First-principles data

(100) slab in vacuum with 4 cation layers cleaved from bulk α-PbO2-type TiO2 (space group Pbcn), 4.5 x 5.5 x 4.9 Å reference cell for hkl, uncovered surfaces by r²SCAN+rVV10 (remark: not checked against measurements; these methods wrongly put other TiO2 phases below rutile) → E − E_bulk(rutile, P42/mnm) 690.6 meV per cation, parent-crystal energy referenced to the bulk P42/mnm rutile phase -26.6 meV per cation